Calculated properties

## Ge–O bond cleavage in Ge(OH)3-OSiH3 (a cluster model of SiGe oxide) by HF in aqueous solution, no extra explicit waters, [etchant] = 1 mol/L, alternative (non-lowest) associative route
ωB97M-V/SMD//B3LYP-D4 results
remark: this method missed its lab check
ΔG‡ at 25 °C (maximum rise in G from the reactants or any prior minimum): 85.4 kJ mol⁻¹

## tetragonal dititanium nitride in P42/mnm, interstitial Br (Br_i), in equilibrium with Br2 at 1 bar, compound phases excluded
RPBE on rescaled r2SCAN geometries results
remark: not checked against measurements
log10 of the bromine solubility (atoms per host atom) at 100 °C: -62.9
log10 of the bromine solubility (atoms per host atom) at 400 °C: -36.9
log10 of the bromine solubility (atoms per host atom) at 800 °C: -24.9

## gas-phase DEA pathway of CoBr(CO)3 with CoBr(CO)2⁻ as the ionic fragment and CO as the neutral fragment
CCSD(T)//ωB97X-D3(BJ) results
remark: not checked against measurements; some of this molecule's thresholds have a large triples correction; a ground state's spin is unsure
thermochemical threshold at 0 K: -1.01 eV

## GeSe in non-crystalline form, reaction Ge-Ge + CH3OH → Ge-OCH3 + H-Ge of one molecule with one Ge-Ge bond, arithmetic mean across 3 typical bonds
rev-vdW-DF2 on r2SCAN+rVV10 geometries results
remark: barely checked against measurements; a learned potential made the glass; probably about 0.2 eV too low, to judge by coupled cluster on molecules; many such bonds gave no path; at some sites the attacked bond doesn't fully break; at some sites it includes a lasting rearrangement of the glass
ΔE‡ (relative to the separated gas molecule and glass): 2.05 eV

## 4H-silicon carbide, pair made of S incorporated on the C sublattice and Ti incorporated on the Si sublattice (S_C–Ti_Si), most stable configuration of each charge state
HSE06 results
remark: not checked against measurements
relaxation volume in charge state 0: 15.4 Å3
formation energy sensitivity to equibiaxial tensile strain in the (001) plane for the defect with charge 0, ∂E_form/∂ε: -497 meV/%
∂E_form/∂ε for [100] uniaxial loading with free lateral relaxation, tensile strain positive, charge 0: -196 meV/%

## tetragonal ordered Ga0.5Al0.5Sb in P-4m2, N incorporated on the Sb sublattice (N_Sb), chemically ordered alloy
HSE06 results
remark: spin-orbit coupling matters here, and is left out; a charge may not be stable
E(0/−2) - E_VBM: 1.06 eV
E_CBM - E(0/−2): 0.04 eV

## monoclinic HfO2 in P21/c, F on O's site next to In on Hf's site, on the O site with 3 Hf neighbours at a mean 2.08 Å, net spin 1 μB at charge +1 and 0 μB at charge 0
HISS results
remark: such values missed their lab check
effective mode energy in charge state +1, one-dimensional +1/0 configuration coordinate: 28 meV
Franck–Condon energy E_FC in final charge state 0, from the ground-state geometry of initial charge state +1: 1.43 eV
dimensionless Huang–Rhys coupling constant S for the defect relaxing in charge state 0 from its charge +1 geometry: 42
effective mode energy in charge state 0, one-dimensional +1/0 configuration coordinate: 30 meV
PL FWHM (0 K, electron capture, initial charge +1): 0.55 eV

## near-interface Ge dangling-bond defect backed by one Ge and two Si at SiO2 on relaxed Si0.5Ge0.5(001), 0.5 Å into the Si0.5Ge0.5 from interface 2, total charge 0, reaction: Ge• + H2O → Ge-OH + H
RPBE + transition-state theory with a kT/h prefactor results
remark: one path at one site in one model; the released atom ends up bonded, not free; not checked against measurements
base-10 logarithm of the zero-point-corrected forward rate in s⁻¹ at 125 °C: 1.6
base-10 logarithm of the zero-point-corrected forward rate in s⁻¹ at 400 °C: 6.4
log10 of the ZPE-corrected reverse rate constant in s⁻¹ at 125 °C: 5.0
log10 of the ZPE-corrected reverse rate constant in s⁻¹ at 400 °C: 8.5

## amorphous In-Ga-O with In:Ga = 2:1, In atom (bonded to 6 O; 3.37 Å from the defect) at an O vacancy (charge +2; the missing O was bonded to 2 In and 1 Ga; nearest metals Ga at 2.0 Å, In at 2.0 Å, In at 2.5 Å, In at 3.4 Å and In at 3.4 Å)
r2SCAN results
remark: such values missed their lab check, which had only other elements; a learned potential made the glass
indium-115 quadrupolar coupling C_Q: 109 MHz
quadrupole asymmetry parameter η: 0.37

## m-zirconia, pair made of Ge incorporated on the Zr sublattice and Si incorporated on the Zr sublattice (Ge_Zr–Si_Zr), charge +1, C1 symmetry, local vibrational mode: the 3rd highest of 3
RPBE at r2SCAN's lattice results
remark: its lab check passed, but had no case like this; may lie within the host's longitudinal optical band
wave number within the harmonic approximation: 795 cm^-1

## prereaction complex for gas-phase formation of SiBr2(OH)2 and HBr from SiBr3OH and H2O by protonolysis, singlet state
PBE0-D3(BJ)//ωB97X-D3(BJ) results
remark: not checked against measurements
enthalpy minus the summed enthalpies of the isolated reactants, all at 298 K: -32.9 kJ mol⁻¹

## SiHCl3 adsorbed on Si-terminated IrSi(011) (axes b < a < c) precovered with 3.8 PF3 per nm², lateral cell area: 1.57 nm²
rev-vdW-DF2 results
r_max(Cl–Si), adsorbate-internal bonds: 2.05 Å
intra-adsorbate Si–H bond length: 1.48 Å

## V_O + 2F defect close to the β-Ga2O3(-201)/amorphous Al2O3 interface, at a depth of 0.7 Å in amorphous Al2O3 from interface 2
HISS results
remark: one site in one model; includes a wider rearrangement of the stack; the same calculation in HSE06 missed its lab check
defect transition energy (+1/0) measured upward from the top of the β-Ga2O3 valence band: 1.48 eV

## wz-AlN:Mg,Hf with 8.33% Mg and 8.33% Hf as percentages of all cation sites, (0001) film, biaxial strain ε = -1%, one Al40Mg4Hf4N48 quasirandom cell, lowest-lying unconstrained +P to −P path found, 48 f.u.
LDA results
remark: not checked against measurements
polarization switching barrier: 90.2 meV per formula unit

## amorphous In-Ga oxide (In:Ga = 1:2), O atom (bonded to 2 In and 1 Ga; 3.63 Å from the defect) at interstitial H (charge -1; as H on metal; nearest metals Ga at 1.6 Å, In at 1.9 Å, Ga at 2.9 Å, Ga at 3.3 Å and In at 3.6 Å)
r2SCAN results
remark: not checked against measurements; a learned potential made the glass; usually not the lowest form at this charge; without the cell's charged background, about 0.2 eV higher per unit of positive charge; with the core hole its sign may differ
initial-state contribution to the O 1s binding energy shift from the average over O atoms in the defect-free film: -0.52 eV
O 1s binding energy shift in the initial-state approximation, relative to the same atom without the defect: -0.08 eV

## amorphous InGaZnO_x (In/Ga/Zn molar ratio 10/1/1), In atom (neighbours O at 2.08, 2.10, 2.16 and 2.17 Å; H at 1.89 Å; nearest metal Ga at 3.22 Å; 1.89 Å from the defect) at two interstitial H from a split H2 (charge 0; as one H on metal and a hydroxyl; the metals nearest to either H are In at 1.9 Å, In at 2.0 Å, In at 2.5 Å, In at 2.6 Å and In at 2.7 Å)
HSE06 ΔSCF on r2SCAN geometries results
remark: not checked against measurements; a learned potential made the glass
In 3d chemical shift in binding energy, referenced to the average of all In sites in the defect-free film: 0.14 eV

## gas-phase conversion of Sn(CH3)Cl3 to SnCl4 via protonolysis by HCl with release of CH4
ωB97X-D3(BJ) results
singlet TS entropy relative to isolated reactants (T = 298 K, p = 1 bar): -149.4 J/(mol K)
zero-point vibrational energy contribution to the enthalpy of activation from separated reactants along the singlet path: -1.1 kJ mol⁻¹

## decomposition of adsorbed Al(CH3)3 to adsorbed Al(CH3)2 and adsorbed CH3 on Mo(321) with 5.4 preadsorbed Al atoms per nm², lateral cell area: 1.11 nm²
harmonic transition-state theory on r2SCAN+rVV10//rev-vdW-DF2 results
remark: the same calculation in rev-vdW-DF2 missed its lab check on clean surfaces' barriers; an adsorbed state may be short-lived; it may split as it lands; the barrier may be too low, as DFT didn't follow the whole path; may be too fast, as any rise to the separated fragments isn't counted
log10(k_1/s⁻¹), forward step, T = 200 °C: 12.5
log10(k_1/s⁻¹), forward step, T = 300 °C: 12.5
log10(k_1/s⁻¹), forward step, T = 400 °C: 12.5

## amorphous InGaZnO_x (In/Ga/Zn molar ratio 1/2/1), random atom, pristine structure
HSE06 ΔSCF on r2SCAN geometries results
remark: not checked against measurements; a learned potential made the glass
In 3d core-level shift (CLS) averaged over 16 sites and referenced to the mean In binding energy in the defect-free film: 0.05 eV
lowest of 16 site-resolved indium 3d binding-energy shifts, with the indium mean in the defect-free film taken as zero: -0.58 eV
highest In 3d core-level shift among 16 sites, relative to the mean In 3d binding energy of the defect-free film: 0.62 eV
1σ width of the In 3d core-level shift (CLS) distribution for 16 sites: 0.36 eV
mean In 3d core-level binding-energy shift over the 8 sites bonded to 5 O (relative to the In mean in the defect-free film): 0.24 eV
mean In 3d core-level binding-energy shift over the 7 sites bonded to 6 O (relative to the In mean in the defect-free film): -0.14 eV

## the reaction RhCl(PF3)2* → RhCl(PF3)* + PF3* on Rh(211) precovered with 5.6 Al per nm², 1.78 nm² cell
rev-vdW-DF2 results
remark: this method missed its lab check on clean surfaces' barriers
apparent activation barrier, referenced to the gas-phase reactant: -3.50 eV

## conversion of surface-bound H2O to surface-bound OH and one H adatom on Ir(111) with acac preadsorbed at an areal density of 3.1 nm⁻², 1.61 nm² cell, acac: acetylacetonate
harmonic transition-state theory on optB88-vdW//rev-vdW-DF2 results
remark: the same calculation in rev-vdW-DF2 missed its lab check on clean surfaces' barriers; the layer has a lower arrangement that the search missed; the barrier may be too high, as the path starts above the reactants' lowest state; counts from the reactant's rearranged layer; the top may be too high, as its layer is in a higher form than the reactant's; the search may have missed a lower arrangement of the layer; any barrier to entering the layer is left out
log10 of the unblocked reaction probability per gas-surface encounter at 300 °C (no blocking by the layer): -2.3

## initially clean asymmetric-dimer Ge(100)-p(2×2) with O added to a coverage of 1.6 × 10¹⁴ atoms/cm², recoil ejection of Ge from the surface, Ge launched straight out along the surface normal, 3×Ge-Ge + 2×Ge-O bonds, 0.82 Å under the highest atom, A = 1.28 nm², T = 0 K
HSE06 on r2SCAN geometries results
remark: the same calculation in r2SCAN missed its lab check on differences between elements' cohesive energies
vertical dissociation energy for removing a neutral germanium atom at fixed geometry: 7.98 eV

## a-Si3N4 surface at coverages of 4.3 nm⁻² for NH2 and 4.3 nm⁻² for NH, etch step (*N)2(*NH)Si(NH2) + HF(g) + NH3(g) → (*N)2(*NH)SiF + NH3(g) + NH3(g) (HF replacing NH2, with NH3 as the proton's relay), Si site, reactant r(Si-N) = 1.71, 1.71, 1.81, 1.85 Å, rupture of the 1.71 Å bond, A_cell = 1.16 nm²
r2SCAN+rVV10 results
remark: not checked against measurements; a proton is already shared or passed in the adsorbed state; one patch of a glass that a learned potential made; one site of one small amorphous model; the surface is metastable, as it has a lower form
simultaneous adsorption energy of both reactant molecules (below zero when bound): -1.64 eV

## YF3(010) carrying one additional YF3 formula unit, reaction Y* + 3 F* + 3 CH4(g) → Y(CH3)3(g) + 3 HF(g) at the added Y atom (originally bonded to 6 F), A = 1.66 nm² per surface cell
ωB97M-V//r2SCAN+rVV10 results
remark: r2SCAN+rVV10 missed its lab check on which materials etch
overall reaction energy, normalized per atom removed: 11.61 eV